Calculated properties

At the PBEsol on HSE06 geometries level, Sc on Si's site next to vanadium (V, which isn't a vacancy) on Si's site in 4H-SiC [P63mc] (4H polytype, charge -1, spin 1/2, on the quasi-cubic site of Si and the quasi-cubic site of Si, about C1 symmetry, nucleus: Si with 4 C at 1.87 to 1.90 Å, 3.05 Å from the atom with the most spin, mean of 2 alike) shows a spin density integrated over the atom's Voronoi cell of 0.011 electrons. At the rev-vdW-DF2 level, an ordered monolayer of the amine C18H39N (R-NH2 → RNH2*, R = octadecyl) on uncoated MgO(100) substrate (remark: this kind of calculation missed its lab check) shows a surface density that minimises the energy per adsorbed molecule (3.25, 3.79 and 4.55 compared) of 4.55 molecules/nm². According to r2SCAN on HSE06 geometries, Hf on Al's site next to Hf on Al's site in α-Al2O3 [R-3c] (charge +1, spin 1/2, about D3 symmetry, nucleus: O with 4 Al at 1.81 to 1.98 Å, 4.49 Å from the atom with the most spin, mean of 6 alike) has a ¹⁷O quadrupolar coupling constant C_Q of 2.45 MHz and a spin density integrated over the atom's Voronoi cell of 0.001 electrons. At the DD-RSH-CAM level, substitutional Ta on the Al site in indium aluminum arsenide (InAl₃As₄) [P4̄3m] (alloy with an ordered atomic arrangement) shows a d_NN(Ta–As) at q = -1 of 2.55 Å and an off-centre displacement of the Ta atom at charge -1 of 0.02 Å. At the RPBE//rev-vdW-DF2 level, breakdown of CHCHCCHCHCHCC already adsorbed on rhodium (100) into CHCCHCHCHCC* and CH* (remark: not checked against measurements) shows a reaction energy with each species adsorbed separately of -0.49 eV. At the harmonic transition-state theory on optB88-vdW//rev-vdW-DF2 level, the reaction Ru(cymene)(chd)* → Ru(cymene)* + chd* on Ru(10-15) precovered with 0.6 cymene per nm² (1.69 nm² cell, chd: 1,3-cyclohexadiene, cymene: p-cymene) (remark: the same calculation in rev-vdW-DF2 missed its lab check on clean surfaces' barriers; an adsorbate's ring lies on the surface, and has nearly left its metal; it may split as it lands; the barrier may be far too high, as the path may not begin at the reactant's lowest pose; the layer rearranges into a higher form than its reference, and a lower one may exist; close to its periodic image, so may depend on the cell's size; the search may have missed a lower arrangement of the layer; may be too fast, as any rise to the separated fragments isn't counted) shows a log10 of the forward rate constant in s⁻¹ at 200 °C of 2.4, a log10 of the forward rate constant in s⁻¹ at 300 °C of 4.4 and a log10 of the forward rate constant in s⁻¹ at 400 °C of 5.7. According to ωB97M-V//ωB97X-D3(BJ), the homogeneous gas reaction in which Mo(CH₂CHCHCH₂)₂ oxidatively adds CH₄ to afford MoH(CH₂CHCHCH₂)₂(CH₃) (remark: this method missed its lab check on activation energies; one step's saddle wasn't found in DFT) has an enthalpy of the singlet transition state for step 2 of 2 relative to the separated reactants at 298 K of 12.7 kJ/mol. At the G0W0@ωB97X-D3(BJ)//ωB97X-D3(BJ) level, gaseous CBr (name: bromomethylidyne radical) (remark: not checked against measurements) shows a negative of the energy of occupied level 7 relative to vacuum, counted from the highest, degenerate levels grouped of 18.4 eV, a negative of the energy of occupied level 8 relative to vacuum, counted from the highest, degenerate levels grouped of 19.4 eV and a negative of the energy of occupied level 9 relative to vacuum, counted from the highest, degenerate levels grouped of 26.6 eV. According to PBEsol, zinc cluster containing 2 atoms, supported on copper(111) (adsorption only, no surface reaction) (remark: the same calculation in r2SCAN+rVV10 missed its lab check) has a heaped or upright form energy, taken relative to the flat-lying form of 0.86 eV. At the r2SCAN on HSE06 geometries level, a defect pair of substitutional S on the O site and substitutional Sr on the Hf site in monoclinic HfO₂ (charge -1, spin 1/2, on the O site with 3 Hf at a mean 2.08 Å, about C1 symmetry, nucleus: S with 2 O at 2.33 to 2.56 Å, 3 Hf at 2.44 to 2.73 Å and 1 Sr at 2.92 Å, part of the defect and with the most spin) (remark: this charge is never the stable one; the isotropic part lacks core polarization) shows an A_iso(³³S) of 53.7 MHz and a uniaxial hyperfine constant (A∥ − a)/2 of sulfur-33 of 59.1 MHz. According to r2SCAN, a defect pair of substitutional Y on the Al site and an interstitial H atom in aluminum nitride (AlN) (defect charge -1, Cs point symmetry) has an average H–Al bond length over 2 bonds to the defect H of 1.769 Å and a net μ_spin of 0 μB. At the rev-vdW-DF2 level, the band of the rock of CH3 bonded to N (the 2nd highest in wavenumber of 4 such; one mode per cell) at the reacting site before the step NMe2* + H* → HNMe2 (earlier: HNMe2 dissociates at a bond to H) on clean Mo(110) (cell area 1.1 nm²) (remark: not checked against measurements) shows an IR intensity per cell with the field normal to the surface of 0.0 km/mol.